First-principles data

## orthorhombic TiNbGe<sub>2</sub>Si<sub>2</sub> (space group F222)
PBEsol results
cell parameter a: 4.887 angstrom
b-axis lattice constant: 8.430 angstrom
c: 8.670 angstrom
D<sub>calc</sub>: 6.364 g/cm^3
average nearest-neighbor distance ⟨d<sub>NN</sub>⟩: 2.572 angstrom
minimum distance from Ge to its nearest neighbors: 2.558 angstrom

## bcc W
GFN1-xTB (tight binding) results
shear modulus (VRH average): 139.9 GPa
E<sub>Hill</sub>: 360.5 GPa
C<sub>11</sub>: 423.9 GPa
C<sub>12</sub>: 213.6 GPa
C<sub>44</sub>: 169.4 GPa
experiment: shear modulus = 161 GPa (polycrystal, 293 K), Young's modulus = 407 GPa (bcc, 298 K), C11 = 501 GPa (bcc, single crystal, 298 K), C12 = 203 GPa (cubic, single crystal, 298 K), C44 = 151 GPa (bcc, single crystal, 298 K)